Computed values

## MoP (P3m1), W substituting for Mo, 1 in 18
r2SCAN results
cell length a: 3.235 Å
lattice constant c: 3.183 Å
average bond length at the dopant site (6 nearest neighbors): 2.454 Å
per-atom volume change ΔV/V0: 0.016 %

## tetragonal CoSc2Mg (P4/mmm)
r2SCAN results
remark: doubtful
average Fermi velocity: 4.592 10⁵ m/s

## rhombohedral CoTlF6 (R-3), Zn-for-Co substitution (Zn_Co), site fraction 1/4
HSE06 results
DOS within ~0.4 eV of EF: 0.140 states/eV per atom
spin polarization near the Fermi level: 83.92 %
net μ_spin per cell: 11 Bohr magnetons
largest atomic spin magnetic moment: 3.183 Bohr magnetons

## tetragonal GaAg2SrGe (I4mm)
PBEsol results
DOS within ~0.2 eV of EF: 0.405 states/eV per atom
modulus of rigidity (Hill average): 30.88 GPa
VRH-averaged elastic modulus E: 80.75 GPa
C11: 120.6 GPa
C12: 23.49 GPa
C13: 58.49 GPa

## cubic IrPTe (001) (P2_13), thickness t = 15.1 Å
r2SCAN results
E_vac − E_CBM: 4.58 eV

## tetragonal Hf2ScSi2 (P4/mbm)
MACE-MPA-0 (machine-learned potential) results
C44: 119.1 GPa
Poisson's ratio (Hill): 0.202
polycrystalline longitudinal elastic wave velocity vl: 5.317 km s⁻¹
polycrystalline transverse sound velocity: 3.251 km s⁻¹
Debye temperature from elastic constants: 406.6 K

## monoclinic Ag4AuPd (C2/m), neutral Ag vacancy (V_Ag) (next to 7 Ag, 2 Au and 3 Pd), 36-site supercell, all Δμ = 0 relative to the elemental phases
r2SCAN+rVV10+SOC results
remark: doubtful: it includes the strain energy of another functional's geometry
formation energy E_f: 1.20 eV

## CsRbLiCdF6 (F-43m)
SevenNet-0 (machine-learned potential) results
heat of formation: -2.34 eV/atom

## orthorhombic magnesium aluminate (Cmcm), Sb-for-Mg substitution (Sb_Mg), site fraction 1/10
MS1 results
net μ_spin per cell: 0.999 Bohr magnetons
largest atomic spin magnetic moment: 0.375 Bohr magnetons

## orthorhombic BiInO4 (Cmmm)
r2SCAN results
mean atomic volume: 13.4 A^3/atom

## SmZn2Al2 (I4/mmm)
SevenNet-l3i5 (machine-learned potential) results
remark: not the ground state
mean atomic volume: 19.0 A^3/atom

## monoclinic Sn2Zn2NaK3 (Pm)
optB88-vdW results
computed gap between the highest occupied and lowest unoccupied levels: 0.198 eV